DFT results

| crystal | system | functional | remark | magnitude of the largest atomic moment opposing the main one, in its PAW sphere [Bohr magnetons] | magnitude of the largest atomic moment in its PAW sphere [Bohr magnetons] |
|---|---|---|---|---|---|
| one Ar atom on free-standing monolayer 1H-MoS2 with a vacancy of one Mo and three of its S neighbours (cut from the upper face) | at the penetration transition state | RPBE-D3(0) on r2SCAN+rVV10 geometries | the defect has reconstructed, with an atom moved to another site | 0.33 | 0.33 |
| one N2 molecule on free-standing graphene with a divacancy | at the penetration transition state | rev-vdW-DF2 on r2SCAN+rVV10 geometries | bonds of the sheet break open; the gas bonds to the opening on its way, and may stay there; the molecule splits and forms again on the way; the molecule can also react with the sheet | 0.37 | 0.38 |